DFT results

Q: What does r2SCAN+D3(BJ) give for TaMoSe4 [Pmma, #51]?
A: The lattice constant a is 12.91 Å, the b lattice parameter is 3.381 Å and the cell parameter along the c axis is 5.864 Å.

Task: estimate the r²SCAN result for a neutral Mg vacancy in Mg2WPd9 [P4/mmm] (48-atom cell, from the pure elements).
Answer: formation energy 3.30 eV

Q: What does r²SCAN give for Mo3NiB3 [Cmcm]?
A: The DOS within ~0.4 eV of EF is 0.366 states/eV per atom.

Task: estimate the HSE12s result for the (100) face of NbMo2Al8 [C2/m, #12] (13.6 Å thick layer).
Answer: calculated bandgap energy 0.00 eV

Task: estimate the HSEsol result for the (110) face of Ca2BiAs [P4/mmm, #123] (5.0 Å thick layer).
Answer: calculated bandgap energy 0.00 eV

Task: estimate the HSE06 result for Mg3Pb12Te2S10Se3 [Cm, #8] (mid pair).
Answer: calculated width of the largest electronic gap close to EF 1.010 eV, calculated energy of the lowest unoccupied state relative to the highest occupied state 1.010 eV and E_int of the pair (< 0 for attraction) -0.008 eV

Task: estimate the rev-vdW-DF2 result for the (010) face of RbSnCl3 [Amm2, #38] (15.2 Å thick layer) (remark: doubtful: the cells may differ in a second way, such as a distortion that only some of them made, so their differences needn't come from the stated change).
Answer: E_vac − E_CBM 3.12 eV

Task: estimate the HSEsol result for a Pb-for-vanadium substitution in rhombohedral V2O3 (site fraction 1/16).
Answer: DOS within ~0.4 eV of EF 0.014 states/eV per atom, total magnetic moment per cell 29 Bohr magnetons and highest spin magnetic moment among all atomic sites 1.681 Bohr magnetons

Q: What does r2SCAN+rVV10 give for the (010) face of Ti4Fe2As3 [Amm2, #38] (16.6 Å thick layer) (remark: doubtful)?
A: The DOS within ~0.2 eV of EF is 0.533 states/eV per atom, the DOS spin polarization near EF is -30.99 % and the highest spin magnetic moment among all atomic sites is 3.025 Bohr magnetons.

Task: estimate the r2SCAN+rVV10 result for a Lu-for-Sr substitution in SrS3 [Aea2, #41] (25% Lu-doped).
Answer: total magnetic moment per cell 1 Bohr magnetons and highest spin magnetic moment among all atomic sites 0.243 Bohr magnetons

Task: estimate the SevenNet-l3i5 (machine-learned potential) result for the (10-10) face of Zr3IrNi2Zn3 [P-62m, #189] (12.2 Å thick layer).
Answer: γ_surf 1.49 J m-2

Task: estimate the TASK result for a neutral Cd vacancy in BeCdSe2 [P-4m2] (32-atom cell).
Answer: total magnetic moment per cell 2 Bohr magnetons and highest spin magnetic moment among all atomic sites 0.198 Bohr magnetons

Task: estimate the HISS result for the (010) face of CsCo3O6 [C2/m, #12] (8.4 Å thick layer) (remark: doubtful: this k-mesh is coarse for a metal).
Answer: E_vac − E_CBM 4.90 eV

Task: estimate the SG4 result for Sr3Cu4Al2 [C2/m] (remark: doubtful: it includes the strain energy of another functional's geometry).
Answer: enthalpy of formation -0.13 eV atom⁻¹

Task: estimate the MACE-MPA-0 (machine-learned potential) result for Sr2Ag3Au3Ga8 [Immm, #71].
Answer: bulk modulus 57 GPa

Task: estimate the r2SCAN+D3(BJ) result for a nanosheet of MgCd2Cl6 [C2/m, #12] (layer count 1).
Answer: E_vac − E_CBM 3.42 eV